1. hydrogen-terminated germanium (110) surface with one H on each topmost atom, recoil ejection of H from the surface, outermost H atom with 1 H-Ge bond to the surface, recoil along the outward surface normal, 1.36 nm² cell, 0 K: r²SCAN initial length of the H–Ge bond to the surface 1.55 Å, q(H) of the kicked atom (Bader partitioning, before recoil) -0.28 e